Simulation summary

Compound  Space group  Functional  Remark  Result
Cu₄Mg₈Y  I4/mmm  r2SCAN  metallic, and in good metals electrons carry most of the heat  Pugh's ductility index (B/G) 2.13; longitudinal acoustic velocity 5.13 km s⁻¹; v_t 2.76 km s⁻¹; Debye velocity 3.08 km s⁻¹; Debye temp. 347 K; amorphous limit of the lattice thermal conductivity 0.85 W m-1 K-1
Bi₂SnCd  Fm-3m  r2SCAN+rVV10  -  density of electronic states at ε_F 0.47 per eV per atom
quadruple perovskite Fe₄Cu₃ErO₁₂  -  r2SCAN+U  -  (V_xx − V_yy)/V_zz at the Fe site 0.00; V_zz(O) 8.28 ×10²¹ V/m²; (V_xx − V_yy)/V_zz at the O site 0.93; magnitude of C_Q(O) 5.13 MHz; highest pure quadrupole resonance frequency of oxygen 1.37 MHz
Al₉HfLi₂  P4/mmm  r2SCAN  -  enthalpy of formation -0.21 eV atom⁻¹
In₄La₃Sr  P4/mmm  r2SCAN  -  small-sphere absorption in water over the 400–700 nm range 20 μm²/μm³; small-sphere absorption in water over the 700–1350 nm range 4.3 μm²/μm³
Zr6Fe7  R-3m  r2SCAN  -  Fe–Fe nearest-neighbor distance 2.52 Å; Zr–Zr nearest-neighbor distance 2.81 Å; shortest Zr–Fe distance 2.86 Å
ScBeCsTe₃  Cmcm  r2SCAN+rVV10  -  average QTAIM charge of Cs 0.78 e; average QTAIM charge of Be 1.53 e; average QTAIM charge of Sc 1.71 e; average QTAIM charge of Te -1.34 e
SnPd₆Ca₂  C2/m  r2SCAN  -  average Bader volume of Ca 13.5 Å3; average Bader volume of Pd 20.9 Å3; average Bader volume of Sn 19.3 Å3
Ga₆Mg₂Y  P6/mmm  r2SCAN  -  spectral width of the indefinite-permittivity range 0.00 eV; interband ε_2 averaged over 800–2500 nm 43
Ta₄SiC₂P  P-6m2  r2SCAN  -  electron occupation of the 5d subshell per tantalum atom 4.0; barycentre of the filled part of the Ta 5d band referenced to the Fermi energy -4.10 eV; electron occupation of the 3p subshell per silicon atom 2.9; barycentre of the filled part of the Si 3p band referenced to the Fermi energy -3.48 eV; electron occupation of the 2p subshell per carbon atom 3.3; barycentre of the filled part of the C 2p band referenced to the Fermi energy -5.25 eV
Mn2FeC  P21/c  r2SCAN  -  enthalpy of formation 0.06 eV atom⁻¹
C₁₄H₁₃AgF₆N₅P  P-1  HSE06  -  calculated energy gap 3.12 eV
Y₃Ca₂S₆  C2/m  r2SCAN  -  average QTAIM charge of Ca 1.50 e; average QTAIM charge of Y 1.95 e; average QTAIM charge of S -1.47 e
Cs2CaF4  I4/mmm  r2SCAN with spin–orbit coupling  -  valence-band spin splitting Δ_v 0.00 meV; spin-splitting coefficient α_VB 0.00 eV Å; conduction-band spin splitting 0.00 meV; SOC-induced spin-splitting parameter α (conduction band) 0.00 eV Å
Bi₃InBa₂  Pnma  r2SCAN+rVV10  -  atomic volume 36.9 A^3/atom
RuBiBaO₆  P312  HSE06  -  calculated energy gap 2.12 eV